Calculated properties

Q: What does HSE12s give for a (11-20) film of Ag3Al (about 9 Å thick, with gold in place of the outermost silver)?
A: The N(E) within ~0.2 eV of EF is 0.239 states/eV per atom.

Task: estimate the PBEsol result for orthorhombic CsRb3Pt2Bi4 (space group Amm2, No. 38).
Answer: formation enthalpy -0.3 eV atom⁻¹

Task: estimate the r2SCAN result for the orthorhombic TiPdSi (001) surface (space group Pnma, No. 62) (11.0 Å thin film).
Answer: avg. NN distance rNN 2.478 angstrom, vertical distance between the film's topmost and bottommost nuclei 9.581 angstrom and shortest interatomic distance 2.399 angstrom

Q: What does PBEsol give for the rhombohedral potassium azide (11-20) surface (space group R-3m, No. 166) (8.3 Å thin film)?
A: The surface energy γ is 0.2 J/m².

Q: What does HSE06 give for the orthorhombic iridium monoboride (100) surface (space group Cmcm, No. 63) (6.0 Å thin film)?
A: The WF is 5.0 eV.

Q: What does BLYP give for tetragonal In4AlPSb4 (space group I-4m2, No. 119)?
A: The theoretical energy gap is 0.0 eV.

Task: estimate the PBEsol result for the (100) surface of InAl4Sb5 (space group I-4m2) (4.4 Å film).
Answer: IP 5.0 eV

Q: What does r2SCAN give for an Au atom occupying a Cu lattice site (next to 8 Al, 4 Cu and 2 Ni) in orthorhombic PtNi2Cu3Al6 (space group Fmm2, No. 42) (sublattice concentration 1/6)?
A: The N(E) within ~0.4 eV of EF is 0.231 states/eV per atom.